PET-OMAD-S (machine-learned potential) predicts that MgZnGe2Te6 (Pm) has a highest phonon frequency at q = 0 for the cell used in the calculation of 261.1 cm^-1. GFN1-xTB (tight binding) gives Sn (Cmcm) a highest phonon frequency at q = 0 for the cell used in the calculation of 226.0 cm^-1. GGA-PBEsol gives CsCl-type IrAl a highest phonon frequency at q = 0 for the cell used in the calculation of 347.7 cm^-1. MACE-MPA-0+D3(BJ) (machine-learned potential) gives a 2D sheet of Ga6Se3Te2S a highest phonon frequency at q = 0 for the cell used in the calculation of 288.9 cm^-1. WC predicts that CdInGaSe4 (P222) has a highest phonon frequency at q = 0 for the cell used in the calculation of 255.4 cm^-1 and a mixing energy relative to CdIn2Se4 and CdGa2Se4 in the P-42m structure of -0.993 meV per atom. PET-OMAD-S (machine-learned potential) predicts that zincblende AlP has a highest phonon frequency at q = 0 for the cell used in the calculation of 431.4 cm^-1. PET-MAD-S 1.6 (machine-learned potential) predicts that ZnTe has a highest phonon frequency at q = 0 for the cell used in the calculation of 179.4 cm^-1. GGA-PBEsol predicts that LaAlO3 (C2/m) has a highest phonon frequency at q = 0 for the cell used in the calculation of 684.2 cm^-1.